Formula	Space group	Theory	Result
Fe2CoBa2O7	P-421m, no. 113	r²SCAN+U	stabilisation energy of the lowest-energy order found (collinear or non-collinear) with respect to the candidate's own magnetic order 1.7 meV per magnetic atom; non-collinear energy gain ΔE at fixed cell and atomic positions 1.7 meV per magnetic atom; ∠(S_i, S_j) for the closest spins that are neither parallel nor antiparallel 149 °; E(lowest collinear) − E(noncollinear) 1.7 meV per magnetic atom; E(lowest coplanar or collinear) − E(noncoplanar) 1.7 meV per magnetic atom; energy of the FM state above the lowest magnetic order (collinear or noncollinear) 275 meV per magnetic atom
pyrochlore manganese pyroantimonate	-	r²SCAN+U	stabilisation energy of the lowest-energy order found (collinear or non-collinear) with respect to the candidate's own magnetic order 0.0 meV per magnetic atom; non-collinear energy gain ΔE at fixed cell and atomic positions 0.0 meV per magnetic atom; E(lowest collinear) − E(noncollinear) 0.0 meV per magnetic atom; E(lowest coplanar or collinear) − E(noncoplanar) 0.0 meV per magnetic atom; energy of the FM state above the lowest magnetic order (collinear or noncollinear) 5 meV per magnetic atom; magnetization allowing for noncollinear spins 0.00 T
WZn2O4	C2221, no. 20	r²SCAN+U	stabilisation energy of the lowest-energy order found (collinear or non-collinear) with respect to the candidate's own magnetic order 0.0 meV per magnetic atom; non-collinear energy gain ΔE at fixed cell and atomic positions 0.0 meV per magnetic atom; E(lowest collinear) − E(noncollinear) 0.0 meV per magnetic atom; E(lowest coplanar or collinear) − E(noncoplanar) 0.0 meV per magnetic atom; magnetization allowing for noncollinear spins 0.00 T; net magnetic moment per magnetic atom with unconstrained spin directions 0.00 Bohr magnetons
Ba2CuO3	Immm	r²SCAN+U	stabilisation energy of the lowest-energy order found (collinear or non-collinear) with respect to the candidate's own magnetic order 0.0 meV per magnetic atom; non-collinear energy gain ΔE at fixed cell and atomic positions 0.0 meV per magnetic atom; E(lowest collinear) − E(noncollinear) 0.0 meV per magnetic atom; E(lowest coplanar or collinear) − E(noncoplanar) 0.0 meV per magnetic atom; magnetization allowing for noncollinear spins 0.00 T; net magnetic moment per magnetic atom with unconstrained spin directions 0.00 Bohr magnetons
Os2MnO6	P-31m, no. 162	r²SCAN+U	stabilisation energy of the lowest-energy order found (collinear or non-collinear) with respect to the candidate's own magnetic order 11.0 meV per magnetic atom; non-collinear energy gain ΔE at fixed cell and atomic positions 9.0 meV per magnetic atom; ∠(S_i, S_j) for the closest spins that are neither parallel nor antiparallel 96 °; E(lowest collinear) − E(noncollinear) 11.0 meV per magnetic atom; E(lowest coplanar or collinear) − E(noncoplanar) 0.0 meV per magnetic atom; energy of the FM state above the lowest magnetic order (collinear or noncollinear) 214 meV per magnetic atom
Ru2TiCrSrBa2KO12	P21/m, no. 11	DFT (r2SCAN)	stabilisation energy of the lowest-energy order found (collinear or non-collinear) with respect to the candidate's own magnetic order 0.0 meV per magnetic atom; non-collinear energy gain ΔE at fixed cell and atomic positions 0.0 meV per magnetic atom; E(lowest collinear) − E(noncollinear) 0.0 meV per magnetic atom; E(lowest coplanar or collinear) − E(noncoplanar) 0.0 meV per magnetic atom; energy of the FM state above the lowest magnetic order (collinear or noncollinear) 196 meV per magnetic atom; magnetization allowing for noncollinear spins 0.00 T
Ba2Sr6Ti5Re3O24	C2/m	r²SCAN+U	stabilisation energy of the lowest-energy order found (collinear or non-collinear) with respect to the candidate's own magnetic order 18.3 meV per magnetic atom; non-collinear energy gain ΔE at fixed cell and atomic positions 17.6 meV per magnetic atom; E(lowest collinear) − E(noncollinear) 18.3 meV per magnetic atom; energy of the FM state above the lowest magnetic order (collinear or noncollinear) 167 meV per magnetic atom
Ga4FeCu3O9	P-6m2, no. 187	r²SCAN+U	stabilisation energy of the lowest-energy order found (collinear or non-collinear) with respect to the candidate's own magnetic order 24.8 meV per magnetic atom; non-collinear energy gain ΔE at fixed cell and atomic positions 31.0 meV per magnetic atom; ∠(S_i, S_j) for the closest spins that are neither parallel nor antiparallel 120 °; E(lowest collinear) − E(noncollinear) 24.8 meV per magnetic atom; E(lowest coplanar or collinear) − E(noncoplanar) 0.0 meV per magnetic atom; energy of the FM state above the lowest magnetic order (collinear or noncollinear) 433 meV per magnetic atom
TiFe3O6	Cm, no. 8	r²SCAN+U	stabilisation energy of the lowest-energy order found (collinear or non-collinear) with respect to the candidate's own magnetic order 10.3 meV per magnetic atom; non-collinear energy gain ΔE at fixed cell and atomic positions 7.3 meV per magnetic atom; ∠(S_i, S_j) for the closest spins that are neither parallel nor antiparallel 127 °; E(lowest collinear) − E(noncollinear) 10.3 meV per magnetic atom; E(lowest coplanar or collinear) − E(noncoplanar) 0.0 meV per magnetic atom; energy of the FM state above the lowest magnetic order (collinear or noncollinear) 195 meV per magnetic atom
Cs5Fe3O6	P212121	r²SCAN+U	stabilisation energy of the lowest-energy order found (collinear or non-collinear) with respect to the candidate's own magnetic order 0.0 meV per magnetic atom; non-collinear energy gain ΔE at fixed cell and atomic positions 0.0 meV per magnetic atom; E(lowest collinear) − E(noncollinear) 0.0 meV per magnetic atom; E(lowest coplanar or collinear) − E(noncoplanar) 0.0 meV per magnetic atom; energy of the FM state above the lowest magnetic order (collinear or noncollinear) 183 meV per magnetic atom; magnetization allowing for noncollinear spins 0.11 T
Tc2In2O7	Fd-3m, no. 227	DFT (r2SCAN)	stabilisation energy of the lowest-energy order found (collinear or non-collinear) with respect to the candidate's own magnetic order 0.0 meV per magnetic atom; non-collinear energy gain ΔE at fixed cell and atomic positions 0.0 meV per magnetic atom; E(lowest collinear) − E(noncollinear) 0.0 meV per magnetic atom; E(lowest coplanar or collinear) − E(noncoplanar) 0.0 meV per magnetic atom; energy of the FM state above the lowest magnetic order (collinear or noncollinear) 17 meV per magnetic atom; magnetization allowing for noncollinear spins 0.00 T
Rb2TiIr3O12	R-3m	DFT (r2SCAN)	stabilisation energy of the lowest-energy order found (collinear or non-collinear) with respect to the candidate's own magnetic order 0.0 meV per magnetic atom; non-collinear energy gain ΔE at fixed cell and atomic positions 0.0 meV per magnetic atom; E(lowest collinear) − E(noncollinear) 0.0 meV per magnetic atom; E(lowest coplanar or collinear) − E(noncoplanar) 0.0 meV per magnetic atom; energy of the FM state above the lowest magnetic order (collinear or noncollinear) 10 meV per magnetic atom; magnetization allowing for noncollinear spins 0.00 T
iron oxyfluoride	P63/mmc, no. 194	r²SCAN+U	stabilisation energy of the lowest-energy order found (collinear or non-collinear) with respect to the candidate's own magnetic order 13.0 meV per magnetic atom; non-collinear energy gain ΔE at fixed cell and atomic positions 18.6 meV per magnetic atom; ∠(S_i, S_j) for the closest spins that are neither parallel nor antiparallel 120 °; E(lowest collinear) − E(noncollinear) 13.0 meV per magnetic atom; E(lowest coplanar or collinear) − E(noncoplanar) 0.0 meV per magnetic atom; energy of the FM state above the lowest magnetic order (collinear or noncollinear) 280 meV per magnetic atom
Fe3(PO4)(OH)6·3H2O	C2/m, no. 12	r²SCAN+U+rVV10	stabilisation energy of the lowest-energy order found (collinear or non-collinear) with respect to the candidate's own magnetic order 12.5 meV per magnetic atom; non-collinear energy gain ΔE at fixed cell and atomic positions 11.8 meV per magnetic atom; ∠(S_i, S_j) for the closest spins that are neither parallel nor antiparallel 123 °; E(lowest collinear) − E(noncollinear) 12.5 meV per magnetic atom; E(lowest coplanar or collinear) − E(noncoplanar) 0.0 meV per magnetic atom; energy of the FM state above the lowest magnetic order (collinear or noncollinear) 100 meV per magnetic atom
Fe2Mg8O11	C222, no. 21	DFT (r2SCAN)	stabilisation energy of the lowest-energy order found (collinear or non-collinear) with respect to the candidate's own magnetic order 47.0 meV per magnetic atom; non-collinear energy gain ΔE at fixed cell and atomic positions 7.4 meV per magnetic atom; ∠(S_i, S_j) for the closest spins that are neither parallel nor antiparallel 158 °; E(lowest collinear) − E(noncollinear) 4.7 meV per magnetic atom; E(lowest coplanar or collinear) − E(noncoplanar) 0.0 meV per magnetic atom; energy of the FM state above the lowest magnetic order (collinear or noncollinear) 392 meV per magnetic atom
hexagonal yttrium orthoferrite	P63cm, no. 185	DFT (r2SCAN)	stabilisation energy of the lowest-energy order found (collinear or non-collinear) with respect to the candidate's own magnetic order 2.9 meV per magnetic atom; non-collinear energy gain ΔE at fixed cell and atomic positions 14.7 meV per magnetic atom; ∠(S_i, S_j) for the closest spins that are neither parallel nor antiparallel 120 °; E(lowest collinear) − E(noncollinear) 2.9 meV per magnetic atom; E(lowest coplanar or collinear) − E(noncoplanar) 0.0 meV per magnetic atom; energy of the FM state above the lowest magnetic order (collinear or noncollinear) 207 meV per magnetic atom
Re3Ti5Sr8O24	P-1, no. 2	r²SCAN+U	stabilisation energy of the lowest-energy order found (collinear or non-collinear) with respect to the candidate's own magnetic order 16.0 meV per magnetic atom; non-collinear energy gain ΔE at fixed cell and atomic positions 15.0 meV per magnetic atom; ∠(S_i, S_j) for the closest spins that are neither parallel nor antiparallel 131 °; E(lowest collinear) − E(noncollinear) 16.0 meV per magnetic atom; E(lowest coplanar or collinear) − E(noncoplanar) 0.0 meV per magnetic atom; energy of the FM state above the lowest magnetic order (collinear or noncollinear) 154 meV per magnetic atom
TiMg2O3	P-3m1, no. 164	r²SCAN+U	stabilisation energy of the lowest-energy order found (collinear or non-collinear) with respect to the candidate's own magnetic order 0.0 meV per magnetic atom; non-collinear energy gain ΔE at fixed cell and atomic positions 0.0 meV per magnetic atom; E(lowest collinear) − E(noncollinear) 0.0 meV per magnetic atom; E(lowest coplanar or collinear) − E(noncoplanar) 0.0 meV per magnetic atom; magnetization allowing for noncollinear spins 0.00 T; net magnetic moment per magnetic atom with unconstrained spin directions 0.00 Bohr magnetons
Rh2InFe3O9	R-3c, no. 167	r²SCAN+U	stabilisation energy of the lowest-energy order found (collinear or non-collinear) with respect to the candidate's own magnetic order 17.2 meV per magnetic atom; non-collinear energy gain ΔE at fixed cell and atomic positions 20.4 meV per magnetic atom; ∠(S_i, S_j) for the closest spins that are neither parallel nor antiparallel 120 °; E(lowest collinear) − E(noncollinear) 17.2 meV per magnetic atom; E(lowest coplanar or collinear) − E(noncoplanar) 0.0 meV per magnetic atom; energy of the FM state above the lowest magnetic order (collinear or noncollinear) 248 meV per magnetic atom
AlIn4Fe6MnO18	P1, no. 1	r²SCAN+U+rVV10	stabilisation energy of the lowest-energy order found (collinear or non-collinear) with respect to the candidate's own magnetic order 0.0 meV per magnetic atom; non-collinear energy gain ΔE at fixed cell and atomic positions 0.0 meV per magnetic atom; E(lowest collinear) − E(noncollinear) 0.0 meV per magnetic atom; E(lowest coplanar or collinear) − E(noncoplanar) 0.0 meV per magnetic atom; energy of the FM state above the lowest magnetic order (collinear or noncollinear) 79 meV per magnetic atom; magnetization allowing for noncollinear spins 0.00 T
MoIrO6	R-3, no. 148	r²SCAN+U	stabilisation energy of the lowest-energy order found (collinear or non-collinear) with respect to the candidate's own magnetic order 0.0 meV per magnetic atom; non-collinear energy gain ΔE at fixed cell and atomic positions 0.0 meV per magnetic atom; E(lowest collinear) − E(noncollinear) 0.0 meV per magnetic atom; E(lowest coplanar or collinear) − E(noncoplanar) 0.0 meV per magnetic atom; energy of the FM state above the lowest magnetic order (collinear or noncollinear) 59 meV per magnetic atom; magnetization allowing for noncollinear spins 0.00 T
Mn3Na2SiO6	P31m, no. 157	r²SCAN+U	stabilisation energy of the lowest-energy order found (collinear or non-collinear) with respect to the candidate's own magnetic order 8.0 meV per magnetic atom; non-collinear energy gain ΔE at fixed cell and atomic positions 9.0 meV per magnetic atom; ∠(S_i, S_j) for the closest spins that are neither parallel nor antiparallel 120 °; E(lowest collinear) − E(noncollinear) 8.0 meV per magnetic atom; E(lowest coplanar or collinear) − E(noncoplanar) 0.0 meV per magnetic atom; energy of the FM state above the lowest magnetic order (collinear or noncollinear) 85 meV per magnetic atom
hexagonal ScFeO3	-	r²SCAN+U	stabilisation energy of the lowest-energy order found (collinear or non-collinear) with respect to the candidate's own magnetic order 13.6 meV per magnetic atom; non-collinear energy gain ΔE at fixed cell and atomic positions 17.6 meV per magnetic atom; ∠(S_i, S_j) for the closest spins that are neither parallel nor antiparallel 120 °; E(lowest collinear) − E(noncollinear) 13.6 meV per magnetic atom; E(lowest coplanar or collinear) − E(noncoplanar) 0.0 meV per magnetic atom; energy of the FM state above the lowest magnetic order (collinear or noncollinear) 192 meV per magnetic atom
MoKO2	R-3m, no. 166	r²SCAN+U	stabilisation energy of the lowest-energy order found (collinear or non-collinear) with respect to the candidate's own magnetic order 0.0 meV per magnetic atom; non-collinear energy gain ΔE at fixed cell and atomic positions 8.6 meV per magnetic atom; E(lowest collinear) − E(noncollinear) 0.0 meV per magnetic atom; E(lowest coplanar or collinear) − E(noncoplanar) 0.0 meV per magnetic atom; energy of the FM state above the lowest magnetic order (collinear or noncollinear) 61 meV per magnetic atom; magnetization allowing for noncollinear spins 0.00 T
manganese bismuth telluride	R-3m, no. 166	r²SCAN+rVV10	stabilisation energy of the lowest-energy order found (collinear or non-collinear) with respect to the candidate's own magnetic order 0.0 meV per magnetic atom; non-collinear energy gain ΔE at fixed cell and atomic positions 0.0 meV per magnetic atom; E(lowest collinear) − E(noncollinear) 0.0 meV per magnetic atom; E(lowest coplanar or collinear) − E(noncoplanar) 0.0 meV per magnetic atom; energy of the FM state above the lowest magnetic order (collinear or noncollinear) 2 meV per magnetic atom; magnetization allowing for noncollinear spins 0.00 T
V2TiO4	Fd-3m, no. 227	r²SCAN+U	stabilisation energy of the lowest-energy order found (collinear or non-collinear) with respect to the candidate's own magnetic order 0.0 meV per magnetic atom; non-collinear energy gain ΔE at fixed cell and atomic positions 7.1 meV per magnetic atom; E(lowest collinear) − E(noncollinear) 0.0 meV per magnetic atom; E(lowest coplanar or collinear) − E(noncoplanar) 0.0 meV per magnetic atom; energy of the FM state above the lowest magnetic order (collinear or noncollinear) 210 meV per magnetic atom; magnetization allowing for noncollinear spins 0.00 T
Fe2InIrO6	P-3m1	DFT (r2SCAN)	stabilisation energy of the lowest-energy order found (collinear or non-collinear) with respect to the candidate's own magnetic order 13.9 meV per magnetic atom; non-collinear energy gain ΔE at fixed cell and atomic positions 22.4 meV per magnetic atom; ∠(S_i, S_j) for the closest spins that are neither parallel nor antiparallel 120 °; E(lowest collinear) − E(noncollinear) 13.9 meV per magnetic atom; E(lowest coplanar or collinear) − E(noncoplanar) 0.0 meV per magnetic atom; energy of the FM state above the lowest magnetic order (collinear or noncollinear) 250 meV per magnetic atom
Ca3FeRhO6	R-3c	r²SCAN+U	stabilisation energy of the lowest-energy order found (collinear or non-collinear) with respect to the candidate's own magnetic order 0.0 meV per magnetic atom; non-collinear energy gain ΔE at fixed cell and atomic positions 0.0 meV per magnetic atom; E(lowest collinear) − E(noncollinear) 0.0 meV per magnetic atom; E(lowest coplanar or collinear) − E(noncoplanar) 0.0 meV per magnetic atom; energy of the FM state above the lowest magnetic order (collinear or noncollinear) 2 meV per magnetic atom; magnetization allowing for noncollinear spins 0.00 T
V4Nb2O9	P-3c1, no. 165	DFT (r2SCAN)	stabilisation energy of the lowest-energy order found (collinear or non-collinear) with respect to the candidate's own magnetic order 0.0 meV per magnetic atom; non-collinear energy gain ΔE at fixed cell and atomic positions 0.0 meV per magnetic atom; E(lowest collinear) − E(noncollinear) 0.0 meV per magnetic atom; E(lowest coplanar or collinear) − E(noncoplanar) 0.0 meV per magnetic atom; energy of the FM state above the lowest magnetic order (collinear or noncollinear) 257 meV per magnetic atom; magnetization allowing for noncollinear spins 0.00 T
Rh3GaFeCu3O9	P3m1, no. 156	r²SCAN+U	stabilisation energy of the lowest-energy order found (collinear or non-collinear) with respect to the candidate's own magnetic order 26.6 meV per magnetic atom; non-collinear energy gain ΔE at fixed cell and atomic positions 26.1 meV per magnetic atom; ∠(S_i, S_j) for the closest spins that are neither parallel nor antiparallel 120 °; E(lowest collinear) − E(noncollinear) 22.1 meV per magnetic atom; E(lowest coplanar or collinear) − E(noncoplanar) 0.0 meV per magnetic atom; magnetization allowing for noncollinear spins 0.00 T
Rh3FeCu2O7	R3m, no. 160	r²SCAN+U	stabilisation energy of the lowest-energy order found (collinear or non-collinear) with respect to the candidate's own magnetic order 24.2 meV per magnetic atom; non-collinear energy gain ΔE at fixed cell and atomic positions 24.6 meV per magnetic atom; ∠(S_i, S_j) for the closest spins that are neither parallel nor antiparallel 120 °; E(lowest collinear) − E(noncollinear) 21.1 meV per magnetic atom; E(lowest coplanar or collinear) − E(noncoplanar) 0.0 meV per magnetic atom; magnetization allowing for noncollinear spins 0.00 T